{"formula": "(130) post-perovskite RhCaO3 surface", "case": "slab: large", "xc": "r2SCAN meta-GGA", "DFT-r2SCAN adsorption energy of atomic hydrogen [eV]": -1.53, "DFT-r2SCAN CH3 adsorption energy [eV]": -0.19, "atomic hydrogen adsorption energy minus CH3 adsorption energy from the r²SCAN meta-GGA [eV]": -1.35}
{"formula": "(0001) SnAlZr4C2 surface", "sg": "P-6m2", "xc": "r2SCAN meta-GGA", "DFT-r2SCAN adsorption energy of atomic hydrogen [eV]": -1.55}
{"formula": "(111) WTaB2 surface", "sg": "Amm2", "xc": "r2SCAN meta-GGA", "DFT-r2SCAN adsorption energy of atomic hydrogen [eV]": -0.39, "DFT-r2SCAN adsorption energy of atomic sulfur [eV]": -2.62, "r²SCAN adsorption energy difference ΔE_H* − ΔE_S* [eV]": 2.22}
{"formula": "(11-20) NiAs-type niobium monosulfide surface", "case": "slab: large", "xc": "r2SCAN meta-GGA", "DFT-r2SCAN adsorption energy of atomic hydrogen [eV]": -0.59}
{"formula": "(103) Ru3TaSi2 surface", "sg": "P4/mmm", "xc": "r2SCAN meta-GGA", "DFT-r2SCAN adsorption energy of atomic hydrogen [eV]": -1.075}
{"formula": "Ta5Ge3", "sg": "I4/mcm", "xc": "r2SCAN meta-GGA", "DFT-r2SCAN adsorption energy of atomic hydrogen [eV]": -1.08, "r²SCAN adsorption energy difference ΔE_H* − ΔE_N* [eV]": 1.55}
{"formula": "TaZr3N2", "sg": "Cmcm", "xc": "r2SCAN meta-GGA", "DFT-r2SCAN adsorption energy of atomic hydrogen [eV]": -1.29}
{"formula": "LiZrCu4", "sg": "F-43m", "xc": "r2SCAN meta-GGA", "remark": "−0.90 eV on another face", "DFT-r2SCAN adsorption energy of atomic hydrogen [eV]": -0.69}
{"formula": "(0001) Ge5Te6 surface", "sg": "R-3m", "xc": "r2SCAN meta-GGA", "DFT-r2SCAN adsorption energy of atomic hydrogen [eV]": 0.37}
{"formula": "Hf6C5O", "sg": "C2/m", "xc": "r2SCAN meta-GGA", "DFT-r2SCAN adsorption energy of atomic hydrogen [eV]": -0.03, "DFT-r2SCAN adsorption energy of atomic chlorine [eV]": -1.89, "r²SCAN adsorption energy difference ΔE_H* − ΔE_Cl* [eV]": 1.86}
{"formula": "In5Ru2Zr4", "sg": "P2/m", "xc": "r2SCAN meta-GGA", "remark": "−0.52 eV and −0.84 eV on other faces", "DFT-r2SCAN adsorption energy of atomic hydrogen [eV]": -0.494}
{"formula": "InVO2", "sg": "C2/m", "case": "(001) surface", "xc": "r2SCAN meta-GGA", "DFT-r2SCAN adsorption energy of atomic hydrogen [eV]": 0.15, "DFT-r2SCAN OH adsorption energy [eV]": -0.416, "atomic hydrogen adsorption energy minus OH adsorption energy from the r²SCAN meta-GGA [eV]": 0.57}
{"formula": "(100) Cu3Te2 surface", "sg": "P2_1/m", "xc": "r2SCAN meta-GGA", "DFT-r2SCAN adsorption energy of atomic hydrogen [eV]": 0.717, "DFT-r2SCAN CO adsorption energy [eV]": -0.56, "atomic hydrogen adsorption energy minus CO adsorption energy from the r²SCAN meta-GGA [eV]": 1.27}
{"formula": "(11-21) Pd5Y3 surface", "sg": "P-62m", "xc": "r2SCAN meta-GGA", "DFT-r2SCAN adsorption energy of atomic hydrogen [eV]": -0.63, "DFT-r2SCAN adsorption energy of atomic sulfur [eV]": -2.695, "r²SCAN adsorption energy difference ΔE_H* − ΔE_S* [eV]": 2.06}
{"formula": "(20-21) Cu3SrSi2 surface", "sg": "P6/mmm", "case": "slab: large", "xc": "r2SCAN meta-GGA", "DFT-r2SCAN adsorption energy of atomic hydrogen [eV]": -0.95, "DFT-r2SCAN adsorption energy of atomic oxygen [eV]": -1.70, "r²SCAN adsorption energy difference ΔE_H* − ΔE_O* [eV]": 0.75}
{"formula": "Hf5Ge3", "sg": "P6_3/mcm", "xc": "r2SCAN meta-GGA", "remark": "−1.50 eV and −1.35 eV on other faces", "DFT-r2SCAN adsorption energy of atomic hydrogen [eV]": -1.67}
{"formula": "InCr4Se8", "sg": "F-43m", "case": "(100) surface", "xc": "r2SCAN meta-GGA", "DFT-r2SCAN adsorption energy of atomic hydrogen [eV]": 0.08, "DFT-r2SCAN CH3 adsorption energy [eV]": 0.71, "atomic hydrogen adsorption energy minus CH3 adsorption energy from the r²SCAN meta-GGA [eV]": -0.63}
{"formula": "FeB-type hafnium monoboride", "xc": "r2SCAN meta-GGA", "DFT-r2SCAN adsorption energy of atomic hydrogen [eV]": -1.20, "DFT-r2SCAN adsorption energy of atomic chlorine [eV]": -3.02, "r²SCAN adsorption energy difference ΔE_H* − ΔE_Cl* [eV]": 1.82}
{"formula": "VFeAs2", "sg": "Pmc21", "case": "(011) surface", "xc": "r2SCAN meta-GGA", "DFT-r2SCAN adsorption energy of atomic hydrogen [eV]": -0.59, "DFT-r2SCAN OH adsorption energy [eV]": -1.775, "atomic hydrogen adsorption energy minus OH adsorption energy from the r²SCAN meta-GGA [eV]": 1.19}
{"formula": "Th4Pd15Tl", "sg": "P4/m", "case": "(311) surface, slab: large", "xc": "r2SCAN meta-GGA", "DFT-r2SCAN adsorption energy of atomic hydrogen [eV]": -0.698, "DFT-r2SCAN CO adsorption energy [eV]": -1.66, "atomic hydrogen adsorption energy minus CO adsorption energy from the r²SCAN meta-GGA [eV]": 0.96}
{"formula": "(0001) Nb4TiS8 surface", "sg": "P6_3/mmc", "xc": "r2SCAN meta-GGA", "DFT-r2SCAN adsorption energy of atomic hydrogen [eV]": -0.36, "DFT-r2SCAN OH adsorption energy [eV]": -2.27, "atomic hydrogen adsorption energy minus OH adsorption energy from the r²SCAN meta-GGA [eV]": 1.91}
{"formula": "(010) BeFe5 surface", "sg": "Cmmm", "xc": "r2SCAN meta-GGA", "DFT-r2SCAN adsorption energy of atomic hydrogen [eV]": -0.87, "DFT-r2SCAN adsorption energy of atomic nitrogen [eV]": -2.29, "r²SCAN adsorption energy difference ΔE_H* − ΔE_N* [eV]": 1.41}
{"formula": "(110) SnNiCoSc surface", "sg": "F-43m", "xc": "r2SCAN meta-GGA", "DFT-r2SCAN adsorption energy of atomic hydrogen [eV]": -1.014, "DFT-r2SCAN CO adsorption energy [eV]": -2.17, "atomic hydrogen adsorption energy minus CO adsorption energy from the r²SCAN meta-GGA [eV]": 1.15}
{"formula": "CaNd3Pt8", "sg": "R3m", "xc": "r2SCAN meta-GGA", "DFT-r2SCAN adsorption energy of atomic hydrogen [eV]": -1.07}